{"compound": "amorphous HfO2 surface with an OH density of 6.7 nm⁻²", "system": "reaction O-H* + HfCp(OMe)3 → O-Hf(C5H5)(OMe)2* + MeOH (HfCp(OMe)3 = (cyclopentadienyl)trimethoxohafnium) at a full inhibitor layer of butanethiol (bound by BuSH + OH* → C4H9S* + H2O; 3.3 per nm²), less one molecule per cell,, 1.19 nm² supercell", "method": "r²SCAN+rVV10", "remark": "not checked against measurements; one patch of a glass that a learned potential made", "ΔETS (vs. separated reactants) [eV]": -0.89, "ΔE‡ (from the adsorbed state) [eV]": 0.67, "increase in TS energy caused by the inhibitor, relative to the uninhibited surface, each at its best site [eV]": 1.11, "reaction energy from the separated reactants to the adsorbed products [eV]": -1.19, "E(separated products) − E(separated reactants) [eV]": -0.61}